DFT results

Sr2Ga2TaNbO10 (P-1)
functional: PBEsol
calculated bandgap: 3.27 eV

(010)-oriented monoclinic Ge2Bi2Se5 surface (Cm, No. 8), film 11.5 angstroms in thickness
functional: r2SCAN
calculated bandgap: 1.03 eV

rhombohedral Ti2GaC (R3m, No. 160)
functional: optB88-vdW
calculated bandgap: 0.00 eV

(110)-oriented tetragonal HfTi2C2N surface (I4mm, No. 107), film 8.8 angstroms in thickness
functional: HSE06
calculated bandgap: 0.00 eV

(001)-oriented tetragonal Ta5Nb2 surface (I4/mmm, No. 139), film 11.5 angstroms in thickness
functional: HSE06
calculated bandgap: 0.00 eV

orthorhombic Pd5Sn (Cmmm, No. 65)
functional: HISS
calculated bandgap: 0.00 eV

orthorhombic HfSi2C3 (Imm2, No. 44)
functional: r²SCAN+D3(BJ)
calculated bandgap: 0.72 eV

triclinic PtFe5 (P-1, No. 2)
functional: r2SCAN
calculated bandgap: 0.00 eV